DFT results

HSE06 run on wurtzite aluminum nitride, (Ca_Al + Be_Al) complex, charge -1, spin 1/2, about C1 symmetry, nucleus: Al with 4 N at 1.88 to 1.90 Å, 4.35 Å from the atom with the most spin (remark: the isotropic part lacks core polarization) finished: ²⁷Al principal hyperfine constant Aii (smallest in magnitude) = 7.43 MHz, intermediate-magnitude principal value of the ²⁷Al hyperfine tensor = 7.56 MHz, principal ²⁷Al hyperfine coupling of largest magnitude = 16.2 MHz